First-principles data

Nb2MnGa3 (R-3m, No. 166) | DFT-r2SCAN | Nb 4d partial density of states at the Fermi level per eV per Nb atom 0.64 | Mn 3d partial density of states at the Fermi level per eV per Mn atom 0.68 | Ga 4s partial density of states at the Fermi level per eV per Ga atom 0.012 | Ga 4p partial density of states at the Fermi level per eV per Ga atom 0.087
Pd3AuO6 (Cmmm, No. 65) | DFT-r2SCAN | Pd 4d partial density of states at the Fermi level per eV per Pd atom 0.23 | Au 5d partial density of states at the Fermi level per eV per Au atom 0.54 | O 2p partial density of states at the Fermi level per eV per O atom 0.16
ScZr2Cu3 (P4/mmm, No. 123) | DFT-r2SCAN | Sc 3d partial density of states at the Fermi level per eV per Sc atom 0.79 | Zr 4d partial density of states at the Fermi level per eV per Zr atom 0.88 | Cu 3d partial density of states at the Fermi level per eV per Cu atom 0.12
Sc8Ru2Pt (Imm2, No. 44) | DFT-r2SCAN | Sc 3d partial density of states at the Fermi level per eV per Sc atom 1.02 | Ru 4d partial density of states at the Fermi level per eV per Ru atom 0.24 | Pt 5d partial density of states at the Fermi level per eV per Pt atom 0.19
ScMgGe (Pnma, No. 62) | DFT-r2SCAN | Sc 3d partial density of states at the Fermi level per eV per Sc atom 1.16 | Ge 4s partial density of states at the Fermi level per eV per Ge atom 0.011 | Ge 4p partial density of states at the Fermi level per eV per Ge atom 0.11
ZrAu4 (Pnma) | DFT-r2SCAN | Zr 4d partial density of states at the Fermi level per eV per Zr atom 0.81 | Au 5d partial density of states at the Fermi level per eV per Au atom 0.071
Pt2AuZn (P4/mmm) | DFT-r2SCAN | Pt 5d partial density of states at the Fermi level per eV per Pt atom 0.33 | Au 5d partial density of states at the Fermi level per eV per Au atom 0.19 | Zn 3d partial density of states at the Fermi level per eV per Zn atom 0.011
La2RhTl8 (P4/mmm, No. 123) | DFT-r2SCAN | La 5d partial density of states at the Fermi level per eV per La atom 0.57 | La 4f partial density of states at the Fermi level per eV per La atom 0.13 | Rh 4d partial density of states at the Fermi level per eV per Rh atom 0.45 | Tl 6s partial density of states at the Fermi level per eV per Tl atom 0.056 | Tl 6p partial density of states at the Fermi level per eV per Tl atom 0.29
V3WMo (C2/m, No. 12) | DFT-r2SCAN | V 3d partial density of states at the Fermi level per eV per V atom 1.08 | W 5d partial density of states at the Fermi level per eV per W atom 0.58 | Mo 4d partial density of states at the Fermi level per eV per Mo atom 0.57
Y3Mg3IrCuAl (P-6, No. 174) | DFT-r2SCAN | Y 4d partial density of states at the Fermi level per eV per Y atom 1.33 | Ir 5d partial density of states at the Fermi level per eV per Ir atom 0.28 | Cu 3d partial density of states at the Fermi level per eV per Cu atom 0.082 | Al 3p partial density of states at the Fermi level per eV per Al atom 0.66
Hf2ZrAlN (Cmcm, No. 63) | DFT-r2SCAN | Hf 5d partial density of states at the Fermi level per eV per Hf atom 0.66 | Zr 4d partial density of states at the Fermi level per eV per Zr atom 0.69 | Al 3p partial density of states at the Fermi level per eV per Al atom 0.15 | N 2p partial density of states at the Fermi level per eV per N atom 0.048
Y2Cu15Al2 (R-3m, No. 166) | DFT-r2SCAN | Y 4d partial density of states at the Fermi level per eV per Y atom 1.10 | Cu 3d partial density of states at the Fermi level per eV per Cu atom 0.14 | Al 3p partial density of states at the Fermi level per eV per Al atom 0.73
Ti6Cr7 (R-3m) | DFT-r2SCAN | Ti 3d partial density of states at the Fermi level per eV per Ti atom 0.77 | Cr 3d partial density of states at the Fermi level per eV per Cr atom 0.66
BaPt2Ge2 (I4/mmm, No. 139) | DFT-r2SCAN | Ba 5d partial density of states at the Fermi level per eV per Ba atom 0.53 | Pt 5d partial density of states at the Fermi level per eV per Pt atom 0.22 | Ge 4s partial density of states at the Fermi level per eV per Ge atom 0.031 | Ge 4p partial density of states at the Fermi level per eV per Ge atom 0.45
Zr2PtAuAl2 (P-6m2, No. 187) | DFT-r2SCAN | Zr 4d partial density of states at the Fermi level per eV per Zr atom 0.81 | Pt 5d partial density of states at the Fermi level per eV per Pt atom 0.24 | Au 5d partial density of states at the Fermi level per eV per Au atom 0.11 | Al 3p partial density of states at the Fermi level per eV per Al atom 0.25
Ga2TaNb2S6 (R32) | r2SCAN+rVV10 | Ga 4s partial density of states at the Fermi level per eV per Ga atom 0.027 | Ga 4p partial density of states at the Fermi level per eV per Ga atom 0.049 | Ta 5d partial density of states at the Fermi level per eV per Ta atom 0.57 | Nb 4d partial density of states at the Fermi level per eV per Nb atom 0.74 | S 3p partial density of states at the Fermi level per eV per S atom 0.069